Q: What does r2SCAN give for the Au2CsLuSb2(0001) surface (P6_3/mmc)?
A: The surface energy per unit area is 0.33 J m-2.